Simulation summary

formula & symmetry & theory & E$_{f}$ [eV atom⁻¹] \\
\hline
HfVP & No. 139 & DFT-r2SCAN & -1.1 \\